Computed values

We ran r2SCAN+rVV10 on orthorhombic intermetallic BaSr3Ir (Pmn21) and found that its ρλ product along the least favorable axis is 48.0 ×10⁻¹⁶ Ω m².
When Mg5Si3 (P4/ncc) is calculated with r2SCAN, the ρλ product along the least favorable axis is 54.5 ×10⁻¹⁶ Ω m².
When tetragonal intermetallic Nb4Mn5Al (P4/mmm) is calculated with r2SCAN, the ρλ product along the least favorable axis is 56.5 ×10⁻¹⁶ Ω m² and the current spin polarization is 2 %.
When Ti2NiPdCu2Ga2 (P-4m2) is calculated with r2SCAN, the ρλ product along the least favorable axis is 20.7 ×10⁻¹⁶ Ω m².
We ran r2SCAN on orthorhombic intermetallic La3NiZn2 (Pnma) and found that its ρλ product along the least favorable axis is 30.1 ×10⁻¹⁶ Ω m².
When monoclinic titanium palladium germanide TiPd8Ge2 (C2/m) is calculated with r2SCAN, the ρλ product along the least favorable axis is 42.8 ×10⁻¹⁶ Ω m².
When orthorhombic barium zinc indium germanide BaZnIn2Ge (Imm2) is calculated with r2SCAN, the ρλ product along the least favorable axis is 43.0 ×10⁻¹⁶ Ω m².
When trigonal rubidium silver lead chloride Rb3Ag2PbCl9 (P-3m1) is calculated with r2SCAN+rVV10, the ρλ product along the least favorable axis is 62.2 ×10⁻¹⁶ Ω m².
We ran r2SCAN on orthorhombic intermetallic Ta3CoRu2 (Cmmm) and found that its ρλ product along the least favorable axis is 23.6 ×10⁻¹⁶ Ω m².
We ran r2SCAN on tetragonal intermetallic RuRhPd (P4/nmm) and found that its ρλ product along the least favorable axis is 11.1 ×10⁻¹⁶ Ω m².
We ran r2SCAN on monoclinic bismuth iridium oxide BiIrO4 (C2/c) and found that its ρλ product along the least favorable axis is 119 ×10⁻¹⁶ Ω m².
We ran r2SCAN on rhombohedral radium protactinium oxide Ra3PaO6 (R-3) and found that its ρλ product along the least favorable axis is 201 ×10⁻¹⁶ Ω m² and its current spin polarization is -100 %.
We ran r2SCAN on orthorhombic holmium tungsten boride Ho3WB7 (Cmcm) and found that its ρλ product along the least favorable axis is 87.1 ×10⁻¹⁶ Ω m².
When tetragonal strontium ruthenium rhodium germanide SrRuRhGe2 (I-4m2) is calculated with r2SCAN, the ρλ product along the least favorable axis is 23.1 ×10⁻¹⁶ Ω m².
We ran r2SCAN on monoclinic intermetallic Sr8RhPdAu2 (P2/m) and found that its ρλ product along the least favorable axis is 54.6 ×10⁻¹⁶ Ω m².
We ran r2SCAN on rhombohedral intermetallic Y3Pd8In (R3m) and found that its ρλ product along the least favorable axis is 24.2 ×10⁻¹⁶ Ω m².
We ran r2SCAN on YCuAu (Cmcm) and found that its ρλ product along the least favorable axis is 22.2 ×10⁻¹⁶ Ω m².
When tetragonal intermetallic Sc2RuGa8 (P4/mmm) is calculated with r2SCAN, the ρλ product along the least favorable axis is 20.5 ×10⁻¹⁶ Ω m².
When monoclinic tin vanadium selenide SnVSe4 (C2/m) is calculated with r2SCAN+rVV10, the ρλ product along the least favorable axis is 121 ×10⁻¹⁶ Ω m².
We ran r2SCAN on hexagonal intermetallic SmCuSn (P63mc) and found that its ρλ product along the least favorable axis is 152 ×10⁻¹⁶ Ω m².
We ran r2SCAN+rVV10 on monoclinic titanium niobium sulfide TiNbS4 (P2/m) and found that its ρλ product along the least favorable axis is 138 ×10⁻¹⁶ Ω m².
When orthorhombic titanium platinum germanide Ti2Pt8Ge (Immm) is calculated with r2SCAN, the ρλ product along the least favorable axis is 72.1 ×10⁻¹⁶ Ω m².
We ran r2SCAN on tetragonal intermetallic Ba3YMg4 (P4/mmm) and found that its ρλ product along the least favorable axis is 43.7 ×10⁻¹⁶ Ω m² and its current spin polarization is -5 %.
We ran r2SCAN on orthorhombic intermetallic Nb2Mn3Pd (Ama2) and found that its ρλ product along the least favorable axis is 41.2 ×10⁻¹⁶ Ω m².